formula	space group	case	theory	result
C₁₂H₉NOS₂	P2₁/c	at 1 GPa	HSE06+D3	lattice parameter a 6.722 angstrom; lattice parameter b 7.042 angstrom; unit-cell parameter c 21.70 angstrom; D_calc 1.602 g/cm3; mean nearest-neighbour distance 1.202 angstrom; shortest N–neighbor distance in the first coordination shell 1.367 angstrom
Ca2ScO3F	P4/nmm	-	WC	effective mass of electrons 0.51 m_e